- Pd₂Pt₅Al [Pbam]: r2SCAN meta-GGA hyperbolic window width 0.00 eV, mean interband ε″ (800–2500 nm) 75